{"compound": "ZnO (P63mc) with Zr on 2.08% of the Zn sites (8.8×10²⁰ cm⁻³)", "system": "periodic array of neutral dopants, at the undoped r2SCAN lattice, no spin-orbit coupling", "method": "r2SCAN meta-GGA", "remark": "the same calculation in HSE06 missed its lab check", "ΔEBM (pristine host, rigid-band model, equal electron density) [eV]": 1.648, "optical effective mass m*_opt from rigidly filling the undoped host's conduction band with as many electrons [mₑ]": 0.523, "bare plasma frequency ωp of the pristine host under rigid-band n-type doping to the same carrier density [eV]": 2.16}
{"compound": "GaAs (space group F-43m) doped with 6.9×10²⁰ cm⁻³ Si occupying 3.12% of the As sublattice", "system": "periodic dopants in the neutral charge state, lattice vectors of the r2SCAN-relaxed undoped host, spin-orbit effects omitted", "method": "TASK on r²SCAN geometries", "remark": "the same calculation in HSE06 missed its lab check", "increase in the optical absorption threshold energy [eV]": 0.383, "hole Drude effective mass [mₑ]": 0.397, "unscreened plasma frequency [eV]": 1.54}
{"compound": "InP (F-43m) with Sn on 1.56% of the In sites (3.1×10²⁰ cm⁻³)", "system": "periodic array of neutral dopants, at the undoped r2SCAN+rVV10 lattice, no spin-orbit coupling", "method": "LAK on r²SCAN geometries", "remark": "the same calculation in HSE06 missed its lab check; the sampled k-points may miss some valleys", "shift of the absorption edge to higher energy in the dopant-free host with the same number of extra electrons in jellium [eV]": 0.806, "electron optical effective mass (undoped host, same electron concentration, jellium background) [mₑ]": 0.280, "intraband plasma frequency of the pure host at equal electron doping with a homogeneous neutralizing background [eV]": 1.23}
{"compound": "In2O3 (Ia-3) doped with chlorine to 9.5×10²⁰ cm⁻³ (2.08% of the oxygen sites)", "system": "periodic dopants in the neutral charge state, lattice vectors of the r2SCAN-relaxed undoped host, spin-orbit effects omitted", "method": "HSE06 on r²SCAN geometries", "remark": "this method missed its lab check", "ΔEBM (pristine host, rigid-band model, equal electron density) [eV]": 1.213, "optical effective mass m*_opt from rigidly filling the undoped host's conduction band with as many electrons [mₑ]": 0.375, "bare plasma frequency ωp of the pristine host under rigid-band n-type doping to the same carrier density [eV]": 1.87}
{"compound": "ZnO (space group P63mc) doped with 1.2×10²¹ cm⁻³ Ge (2.78% of the Zn sublattice)", "system": "periodic dopants in the neutral charge state, lattice vectors of the r2SCAN-relaxed undoped host, spin-orbit effects omitted", "method": "r2SCAN meta-GGA", "remark": "the same calculation in HSE06 missed its lab check", "ΔEBM (pristine host, rigid-band model, equal electron density) [eV]": 1.891, "optical effective mass m*_opt from rigidly filling the undoped host's conduction band with as many electrons [mₑ]": 0.566, "bare plasma frequency ωp of the pristine host under rigid-band n-type doping to the same carrier density [eV]": 2.39}
{"compound": "ZnO in the P63mc structure containing 5.9×10²⁰ gallium impurities per cubic centimeter on 1.39% of the zinc lattice positions", "system": "periodic dopants in the neutral charge state, lattice vectors of the r2SCAN-relaxed undoped host, spin-orbit effects omitted", "method": "r2SCAN meta-GGA", "remark": "the same calculation in HSE06 missed its lab check", "ΔEBM (pristine host, rigid-band model, equal electron density) [eV]": 0.956, "optical effective mass m*_opt from rigidly filling the undoped host's conduction band with as many electrons [mₑ]": 0.395, "bare plasma frequency ωp of the pristine host under rigid-band n-type doping to the same carrier density [eV]": 1.43}
{"compound": "fluorine-doped R3m InGaZnO4 with a dopant concentration of 1.4×10²¹ cm⁻³ (2.78% of the oxygen sites)", "system": "crystal with Ga and Zn in separate layers, periodic array of neutral dopants, site beside 1 Ga and 3 Zn, at the undoped r2SCAN lattice, site symmetry m, no spin-orbit coupling", "method": "TASK on r²SCAN geometries", "remark": "the same calculation in HSE06 missed its lab check; another form is close in energy, and other methods may prefer it", "ΔEBM (pristine host, rigid-band model, equal electron density) [eV]": 1.265, "optical effective mass m*_opt from rigidly filling the undoped host's conduction band with as many electrons [mₑ]": 0.476, "bare plasma frequency ωp of the pristine host under rigid-band n-type doping to the same carrier density [eV]": 1.99}
{"compound": "ZnO in the P63mc structure containing 5.9×10²⁰ zirconium impurities per cubic centimeter on 1.39% of the zinc lattice positions", "system": "periodic dopants in the neutral charge state, lattice vectors of the r2SCAN-relaxed undoped host, spin-orbit effects omitted", "method": "TASK on r²SCAN geometries", "remark": "the same calculation in HSE06 missed its lab check", "ΔEBM (pristine host, rigid-band model, equal electron density) [eV]": 1.281, "optical effective mass m*_opt from rigidly filling the undoped host's conduction band with as many electrons [mₑ]": 0.460, "bare plasma frequency ωp of the pristine host under rigid-band n-type doping to the same carrier density [eV]": 1.88}
{"compound": "monoclinic Ga2O3 (β phase, C2/m) with a substitutional H density of 9.5×10²⁰/cm³ (1.67% of the O lattice sites)", "system": "periodically repeated neutral dopants, site with 3 Ga neighbors (1 tetrahedrally coordinated), r2SCAN lattice constants of the pristine host, site symmetry m, no SOC", "method": "r2SCAN meta-GGA", "remark": "the same calculation in HSE06 missed its lab check; another form is close in energy, and other methods may prefer it", "ΔEBM (pristine host, rigid-band model, equal electron density) [eV]": 1.048, "optical effective mass m*_opt from rigidly filling the undoped host's conduction band with as many electrons [mₑ]": 0.426, "bare plasma frequency ωp of the pristine host under rigid-band n-type doping to the same carrier density [eV]": 1.76}
{"compound": "GaAs (space group F-43m) doped with 8.1×10²⁰ cm⁻³ C occupying 3.7% of the As sublattice", "system": "periodic dopants in the neutral charge state, lattice vectors of the r2SCAN-relaxed undoped host, spin-orbit effects omitted", "method": "HSE06 on r²SCAN geometries", "remark": "this method missed its lab check", "absorption-edge blueshift of the pristine host in the rigid-band approximation (RBA) at equivalent hole doping [eV]": 0.480, "Drude effective mass for an equal density of holes in the rigid bands of the undoped host [mₑ]": 0.408, "unscreened free-carrier plasma energy from rigid emptying of the undoped host's valence bands to the same hole concentration [eV]": 1.66}
{"compound": "Ge (Fd-3m) with Sb on 0.781% of the Ge sites (3.4×10²⁰ cm⁻³)", "system": "periodic array of neutral dopants, at the undoped r2SCAN lattice, no spin-orbit coupling, conduction band edge taken at L", "method": "TASK on r²SCAN geometries", "remark": "the same calculation in HSE06 missed its lab check", "ΔEBM (pristine host, rigid-band model, equal electron density) [eV]": 0.375, "optical effective mass m*_opt from rigidly filling the undoped host's conduction band with as many electrons [mₑ]": 0.150, "bare plasma frequency ωp of the pristine host under rigid-band n-type doping to the same carrier density [eV]": 1.77}
{"compound": "heavily doped Ge (Fd-3m) with Bi substituting for 1.56% of the host atoms (6.8×10²⁰ cm⁻³)", "system": "neutral dopants in a periodic supercell, undoped r2SCAN lattice parameters, without SOC, CBM taken at L", "method": "LAK on r²SCAN geometries", "remark": "the same calculation in HSE06 missed its lab check", "ΔEBM (pristine host, rigid-band model, equal electron density) [eV]": 0.370, "optical effective mass m*_opt from rigidly filling the undoped host's conduction band with as many electrons [mₑ]": 0.180, "bare plasma frequency ωp of the pristine host under rigid-band n-type doping to the same carrier density [eV]": 2.29}